DFT results

## Pb6Sn2Se3Te5 (space group Amm2), +1% biaxial strain in the (001) plane
GGA-PBEsol results
energy relative to the unstrained cell: 2.488 meV/atom
mean in-plane stress, positive in tension: 1.278 GPa

## monoclinic AlGaP2 (space group Cm, #8), uniaxially strained by +1.2% along [010]
GGA-PBEsol results
volume: 20 Å³/atom

## Si5Ge3Sn2 (space group R3m), at 1 GPa
PET-OMAD-S (machine-learned potential) results
volume: 23 Å³/atom

## hexagonal AuMg3 (space group P6_3/mmc, #194)
PW91 results
remark: doubtful: the k-mesh, or the interpolation on it, may be too coarse
density of states at the Fermi level: 0.265 states/eV per atom

## ScGe2SbS5 (space group P3m1)
DFT-LDA results
volume: 20 Å³/atom

## rhombohedral Al2O6PbTi (space group R32, #155)
TPSS results
electron effective mass: 1.78 m_e

## wurtzite CdO (space group P6_3mc, #186)
GGA-PBEsol results
lowest optical phonon at the zone centre (negative if imaginary): 54.65 cm⁻¹

## trigonal CoMnRu2 (space group P3m1, #156)
PET-OMat-S (machine-learned potential) results
volume: 12 Å³/atom

## orthorhombic AgLa2PbSi2 (space group Imm2, #44)
MACE-MPA-0 (machine-learned potential) results
formation energy: -0.5 eV/atom

## tetragonal BN5Sc2Y2 (space group I4/mmm, #139)
GGA-PBE results
volume: 13 Å³/atom

## cubic perovskite PbSnO3 (space group Pm-3m), at 3 GPa
GGA-PBE results
electron effective mass: 0.25 m_e

## monoclinic GeO8Si3 (space group C2/m, #12), biaxial ε∥ = +2%, (100) plane
rigid-ion Morse (force field) results
volume: 9 Å³/atom

## AuCu I
PET-MAD-S 1.6 (machine-learned potential) results
lowest optical phonon at the zone centre (negative if imaginary): 142.7 cm⁻¹

## AlBN2 (space group P3m1), +1.5% biaxial strain in the (0001) plane
GW (G₀W₀@LDA) results
calculated band gap: 5.9 eV

## tetragonal CoGa3 (space group P4_2/mnm, #136)
GGA-PBE results
density of states within about 0.4 eV of the Fermi level: 0.344 states/eV per atom

## monoclinic Cu5Pt (space group C2/m, #12), under uniaxial strain of +1% in the [001] direction, other dimensions fixed
TPSS results
density of states within about 0.2 eV of the Fermi level: 0.320 states/eV per atom

## hexagonal CoRh (space group P-6m2, #187), biaxial ε∥ = -1.2%, (10-10) plane
SevenNet-l3i5 (machine-learned potential) results
volume: 12 Å³/atom

## rock salt NTi (space group Fm-3m, #225)
revPBE results
density of states within about 0.2 eV of the Fermi level: 0.407 states/eV per atom
mean Fermi velocity: 7.267 10⁵ m/s

## trigonal C4GeSn5 (space group P3m1, #156)
rev-vdW-DF2 results
density: 6.456 g/cm³
mean distance to the nearest neighbour: 2.251 Å
lattice constant a: 3.657 Å
lattice constant c: 15.86 Å
mean distance from the Sn site to its first shell of neighbours: 2.223 Å

## Br8NiZn3, ultrathin sheet
GGA-PBEsol results
magnetic moment: 0.2 μB/atom

## Se2V, ultrathin sheet, uniaxial ε = -3% along the shortest lattice translation
GGA-PBE results
remark: doubtful
magnetic moment: 0.2 μB/atom

## orthorhombic CoLa2Os2 (space group Cmce, #64)
GGA-PBE results
lattice constant a: 4.990 Å
lattice constant b: 10.68 Å
lattice constant c: 8.168 Å

## tetragonal Al2AsSb (space group P4/mmm, #123), P = 4 GPa
GGA-PBEsol results
remark: without LO-TO splitting
highest zone-center phonon: 306 cm-1

## Ag5CuSn2 (space group Pmm2), -1.5% uniaxial strain along [100]
GGA-PBEsol results
longest distance from Ag to its first shell of neighbours: 3.034 Å
mean transverse strain: 0.552 %